gaseous SnMe2Et, name: ethyldimethyltin; binary-encounter-Bethe (BEB) theory on G0W0 levels//ωB97X-D3(BJ) (remark: this method missed its lab check); maximum total ionisation cross section by electron impact 17.6 Å²
gaseous RhCp(PH3), name: (cyclopentadienyl)(phosphine)rhodium; binary-encounter-Bethe (BEB) theory on G0W0 levels//ωB97X-D3(BJ) (remark: not checked against measurements; a ground state's spin is unsure); maximum total ionisation cross section by electron impact 25.8 Å²; electron energy at the peak of the ionisation cross section 68 eV
gaseous [AlI3]2, name: aluminium triiodide dimer; binary-encounter-Bethe (BEB) theory on G0W0 levels//ωB97X-D3(BJ) (remark: this method missed its lab check); maximum total ionisation cross section by electron impact 38.2 Å²
gaseous ZnMe(hmds), name: (bis(trimethylsilyl)amido)(methyl)zinc; binary-encounter-Bethe (BEB) theory on Hartree-Fock orbitals with an ωB97M-V threshold (remark: this method missed its lab check); maximum total ionisation cross section by electron impact 30.9 Å²
gaseous Zn(OMe), name: methoxozinc; binary-encounter-Bethe (BEB) theory on G0W0 levels//ωB97X-D3(BJ) (remark: this method missed its lab check); maximum total ionisation cross section by electron impact 8.31 Å²
gaseous WBr4, name: tungsten tetrabromide; binary-encounter-Bethe (BEB) theory on G0W0 levels//ωB97X-D3(BJ) (remark: not checked against measurements); maximum total ionisation cross section by electron impact 22.3 Å²; electron energy at the peak of the ionisation cross section 62 eV
gaseous BF3(PMe3), name: trifluoro(trimethylphosphine)boron; binary-encounter-Bethe (BEB) theory on Hartree-Fock orbitals with an ωB97M-V threshold (remark: this method missed its lab check); maximum total ionisation cross section by electron impact 14.8 Å²
gaseous SiH3(OiPr), name: isopropoxysilane; binary-encounter-Bethe (BEB) theory on Hartree-Fock orbitals with an ωB97M-V threshold (remark: this method missed its lab check); maximum total ionisation cross section by electron impact 13.1 Å²
gaseous TaCl4(OSiMe3), name: tetrachloro(trimethylsiloxo)tantalum; binary-encounter-Bethe (BEB) theory on G0W0 levels//ωB97X-D3(BJ) (remark: not checked against measurements); maximum total ionisation cross section by electron impact 32.0 Å²; electron energy at the peak of the ionisation cross section 71 eV
gaseous NiMe2(cod), name: (1,5-cyclooctadiene)dimethylnickel; binary-encounter-Bethe (BEB) theory on G0W0 levels//ωB97X-D3(BJ) (remark: not checked against measurements); maximum total ionisation cross section by electron impact 32.7 Å²; electron energy at the peak of the ionisation cross section 78 eV
gaseous SiCl2(NCMe), name: (acetonitrile)dichlorosilicon; binary-encounter-Bethe (BEB) theory on Hartree-Fock orbitals with an ωB97M-V threshold (remark: this method missed its lab check); maximum total ionisation cross section by electron impact 15.8 Å²
gaseous InMe(OH)2, name: dihydroxo(methyl)indium; binary-encounter-Bethe (BEB) theory on Hartree-Fock orbitals with an ωB97M-V threshold (remark: this method missed its lab check); maximum total ionisation cross section by electron impact 10.2 Å²